Simulation summary

When the Au-Ge pair (AuSi–GeSi) in Si-I (charge +1, spin 1, about Cs symmetry, nucleus: Si with 3 Si at 2.34 to 2.36 Å and 1 Au at 2.43 Å, 2.43 Å from the atom with the most spin) is calculated with DD-PBE0 on HSE06 geometries (remark: the ground state is unsure; the isotropic part lacks core polarization), the ²⁹Si isotropic hyperfine coupling constant is -37.6 MHz and the silicon-29 dipolar hyperfine coupling constant (A∥ − A_iso)/2 is -14.9 MHz.
When the Cl-Mg pair (ClC–MgSi) in 4H-SiC (4H polytype, charge 0, spin 1/2, on the hexagonal site of C and the quasi-cubic site of Si, about C1 symmetry, nucleus: Si with 4 C at 1.88 to 1.89 Å and 1 Si at 2.61 Å, 2.61 Å from the atom with the most spin) is calculated with r2SCAN on HSE06 geometries (remark: the isotropic part lacks core polarization), the ²⁹Si isotropic hyperfine coupling constant is -26.9 MHz and the silicon-29 dipolar hyperfine coupling constant (A∥ − A_iso)/2 is -1.30 MHz.
When vanadium incorporated on the Si sublattice in beta-Si₃N₄ (charge -1, spin 1, about Cs symmetry, nucleus: Si with 4 N at 1.67 to 1.75 Å, 2.96 Å from the atom with the most spin, mean of 2 alike) is calculated with HSE06 (remark: the isotropic part lacks core polarization), the ²⁹Si isotropic hyperfine coupling constant is -10.2 MHz and the silicon-29 dipolar hyperfine coupling constant (A∥ − A_iso)/2 is -0.79 MHz.
When the N-S pair (NO–SO) in α-quartz SiO₂ in P3₂21 (charge 0, spin 1/2, about C1 symmetry, nucleus: Si with 3 O at 1.61 to 1.62 Å and 1 N at 1.69 Å, 1.69 Å from the atom with the most spin) is calculated with HSE06 (remark: the isotropic part lacks core polarization), the ²⁹Si isotropic hyperfine coupling constant is 35.6 MHz and the silicon-29 dipolar hyperfine coupling constant (A∥ − A_iso)/2 is -0.83 MHz.